First-principles data

[DFT-HSE06] rhombohedral IrTi3Zr2 (space group R-3m), Hf substituting for Ti (Hf(Ti)), 1-in-12 replacement: DOS near EF (about ±0.4 eV) = 0.902 states/eV per atom
[v2-sregTM] tetragonal Al4EuIrSi2 (space group P4/mmm): DOS near EF (about ±0.4 eV) = 0.584 states/eV per atom, spin polarization near EF = 58.26 %, largest atomic spin magnetic moment = 6.446 μB
[DFT-PBEsol] rhombohedral Ag4Al2Mg (space group R-3m), In substituting for Mg (In(Mg)), 1-in-4 replacement: DOS near EF (about ±0.4 eV) = 0.298 states/eV per atom
[r2SCAN+SOC] orthorhombic AlNZr3 (space group Cmcm), Hf substituting for Zr (Hf(Zr)) (14-fold site), dopant: Hf, 8.33%: DOS near EF (about ±0.4 eV) = 0.542 states/eV per atom
[DFT-r2SCAN] tetragonal AlCo3Ti2 (space group P4/mmm), neutral Co monovacancy (V(Co)) (next to 4 Al and 4 Ti), cell size N_atoms = 24: DOS near EF (about ±0.4 eV) = 0.510 states/eV per atom, spin polarization near EF = 43.10 %, total magnetization of the cell = 7.559 μB, largest atomic spin magnetic moment = 1.372 μB
[DFT-HSE06] orthorhombic As4AuLa2Pd3 (space group C222), Zr substituting for La (Zr(La)), 1-in-6 replacement: DOS near EF (about ±0.4 eV) = 0.281 states/eV per atom
[DFT-r2SCAN] cubic BiCa2O4 (space group Fd-3m), neutral O monovacancy (V(O)), cell size N_atoms = 56: DOS near EF (about ±0.4 eV) = 0.298 states/eV per atom
[DFT-HSE06] rhombohedral IrSnSrZn (space group R3m), Pb substituting for Sn (Pb(Sn)), 1-in-8 replacement: DOS near EF (about ±0.4 eV) = 0.340 states/eV per atom
[DFT-PBEsol] orthorhombic CoInNiSb (space group Pmma): DOS near EF (about ±0.4 eV) = 0.702 states/eV per atom, spin polarization near EF = -29.67 %, largest atomic spin magnetic moment = 0.766 μB
[DFT-PBEsol] orthorhombic Co6Fe3GeMn2 (space group Immm): DOS near EF (about ±0.4 eV) = 0.634 states/eV per atom, spin polarization near EF = -2.12 %, largest atomic spin magnetic moment = 3.056 μB, formation energy referenced to the Immm phases of Mn5Co6Ge and Fe5Co6Ge = 3.415 meV/atom
[DFT-HSE06] rhombohedral Au4InMgSc2 (space group R-3m): DOS near EF (about ±0.4 eV) = 0.388 states/eV per atom
[optPBE-vdW] Y3Ir2RhZn3 (space group P-62m), Pd substituting for Ir, 25% Pd: DOS near EF (about ±0.4 eV) = 0.543 states/eV per atom
[DFT-HSE06] monoclinic IrMg3Zn8 (space group Cm), neutral Mg monovacancy (V(Mg)) (next to 1 Ir, 3 Mg and 12 Zn), cell size N_atoms = 36: DOS near EF (about ±0.4 eV) = 0.164 states/eV per atom
[DFT-r2SCAN] tetragonal Hf2ScTiZr4 (space group P4/mmm), neutral native Ti interstitial (Ti(i)), cell size N_atoms = 32: DOS near EF (about ±0.4 eV) = 1.384 states/eV per atom
[DFT-HSE06] rhombohedral Cu2NiSr (space group R3m), neutral C interstitial (C(i)), cell size N_atoms = 32: DOS near EF (about ±0.4 eV) = 0.367 states/eV per atom
[mBEEF] hexagonal N3NbTa2 (space group P6_3/mmc), Pb substituting for Ta (Pb(Ta)), 1-in-16 replacement: DOS near EF (about ±0.4 eV) = 0.267 states/eV per atom